First-principles data

iPrOH adsorbed on bare Co(0001) (coverage 1.19 per nm², intact) was studied in r²SCAN+rVV10, where its shortest O-Co bond length between adsorbate and surface equals 2.14 angstrom and its largest C-O bond length change upon adsorption equals 0.029 angstrom.